According to DFT (r2SCAN), titanium impurity atoms dissolved in cubic rhodium aluminide in Pm-3m (rich limits from the elemental reference phases or the onset of spontaneous vacancy formation, neglecting secondary compound phases) (remark: this method missed its lab check; this route is in doubt) has an activation energy for Rh-vacancy-mediated diffusion at equilibrium under Rh-rich conditions, referenced to the most stable site of 9.07 eV and an activation energy for Rh-vacancy-mediated diffusion at equilibrium under Al-rich conditions, referenced to the most stable site of 3.72 eV.